## Sn(NMe2)4 adsorbed on amorphous Si3N4 with 4.3 NH2 and 4.3 NH per nm², coverage 0.86 per nm², intact
ωB97M-V//r2SCAN+rVV10 results
remark: not checked against measurements; partly dissociated, with a bond stretched by over 18%; one small patch, and a learned potential made the glass; the surface is metastable, as it has a lower form; a bond of the surface opens
adsorption energy (negative if bound): -1.60 eV

## aqueous conversion of [NiCl3(H2O)3] (octahedral, doublet) to [NiCl3(H2O)2] (square pyramidal, doublet), balanced by liquid water
ωB97M-V/SMD//B3LYP-D4 with no outer waters results
remark: not checked against measurements; spin-contaminated
standard Gibbs energy change at 25 °C: 18.5 kJ/mol

## free-standing monolayer 1T-PtS2 with one S vacancy in the upper face, in a periodic sheet of 47 atoms
r2SCAN+rVV10 results
highest filled level relative to the vacuum (upper face): -6.29 eV
lowest empty level relative to the vacuum (upper face): -5.02 eV

## Si dangling bond with two Si and one O back bonds near the interface of Si(001) with an Al2O3/SiO2 stack, 0.5 Å into the Si from interface 4, the lower (001) face of Si against SiO2
HISS results
remark: one site in one model; one charge is only metastable; the same calculation in HSE06 failed its lab check
transition level above valence band of Si (0/-1): 1.67 eV

## Mo(C6H6)2 adsorbed on dried amorphous SiO2, with strained, exposed Si and 1.4 free OH per nm², coverage 0.69 per nm², intact
rev-vdW-DF2//r2SCAN+rVV10 results
remark: the same calculation in r2SCAN+rVV10 missed its lab check; one small patch, and a learned potential made the glass; the surface is metastable, as it has a lower form
adsorption energy (negative if bound): -0.92 eV

## the gas-phase reaction Si(CH3)3(OCH3) + SiF(OH)(OSiH3)2 → Si(CH3)3(OSiF(OSiH3)2) + CH3OH, second reactant: a molecular model of a silanol beside a fluoride; surface modeled: silica
transition-state theory with Eckart tunneling on PBE0-D3(BJ)//ωB97X-D3(BJ) results
remark: not checked against measurements
log10 of the rate constant in cm³ molecule⁻¹ s⁻¹ (100 °C, high-pressure limit): -30.1
log10 of the rate constant in cm³ molecule⁻¹ s⁻¹ (200 °C, high-pressure limit): -27.4
log10 of the rate constant in cm³ molecule⁻¹ s⁻¹ (300 °C, high-pressure limit): -25.7
log10 of the rate constant in cm³ molecule⁻¹ s⁻¹ (400 °C, high-pressure limit): -24.5

## [Pb(C3H4N2)(H2O)4]²⁺ dissolved in water, roughly square pyramidal, singlet, ligand bound by 1 ring N, protonated at ring N; ligand, in any protonation state: pyrazole
B3LYP-D4/C-PCM with no outer waters results
bond length from Pb to the ligand's ring N: 2.492 Å
shortest bond length from Pb to water: 2.515 Å
longest bond length from Pb to water: 2.800 Å

## pristine NiSi(010) in the Pnma setting with b as the smallest lattice parameter, surface Si atom (bonded to 4 Ni and Si, and to Si of the adsorbate; 0.2 Å above the adsorbate-free surface's top heavy atom) beside intact adsorbed SiH2I2, coverage 0.89 per nm²
RPBE ΔSCF on r2SCAN+rVV10 geometries results
remark: its lab check passed, but had no case like this; the thin slab distorts; the surface is metastable, as it has a lower form; partly dissociated, with a bond stretched by over 18%; at best metastable, as a reacted form is lower
core-level Si 2p3/2 binding energy (from the Fermi level, calibrated to one measured line): 99.36 eV
core-level Si 2p3/2 binding-energy shift (relative to the substrate's own line): -0.32 eV

## Cl-terminated Si(100)-(2×1) (one Cl per dimer atom), one impact of a neutral 50 eV Ar atom, incident at 75° from the normal, on a line that passes 0.97 Å from Cl 1.9 Å above the top and 0.70 Å from Cl 1.9 Å above the top, slab at 0 K, depths below the host's highest atom, negative above it
r2SCAN molecular dynamics results
remark: one trajectory, not a mean
kinetic energy of the projectile (at 0.8 fs): 50.02 eV
kinetic energy of the projectile (at 5 fs): 50.03 eV
kinetic energy of the projectile (at 9.2 fs): 50.03 eV
kinetic energy of the projectile (at 13.4 fs): 50.03 eV
kinetic energy of the projectile (at 17.6 fs): 50.06 eV
kinetic energy of the projectile (at 21.7 fs): 50.04 eV

## SrPdIn4 (No. 63), r2SCAN structure, axes a < c < b
PBEsol results
ballistic conductance per area (across the (001) plane): 0.429 ×10¹⁵ S/m²
ballistic conductance per area (across the (100) plane): 0.533 ×10¹⁵ S/m²
ballistic conductance per area (across the (010) plane): 0.379 ×10¹⁵ S/m²
ballistic conductance per area (across the (110) plane): 0.527 ×10¹⁵ S/m²
ballistic conductance per area (across the (101) plane): 0.501 ×10¹⁵ S/m²
ballistic conductance per area (across the (011) plane): 0.432 ×10¹⁵ S/m²

## single Hf atom on freestanding pristine monolayer WS2 in the 1H phase
HSE06+rVV10 on r2SCAN+rVV10 geometries results
remark: not checked against measurements; a trap on the path costs more to leave; assumes that the spin changes freely
barrier to pass through the sheet from where it lands: 3.09 eV

## two-atom system of uncharged Mg and P in free space, lowest electronic state found, head-on collision, by centre-of-mass energy
scalar-relativistic r2SCAN results
remark: not checked against measurements
distance of closest approach (at 1 eV): 1.869 Å
distance of closest approach (at 3 eV): 1.721 Å
distance of closest approach (at 10 eV): 1.460 Å
distance of closest approach (at 30 eV): 1.132 Å
distance of closest approach (at 100 eV): 0.816 Å
distance of closest approach (at 300 eV): 0.597 Å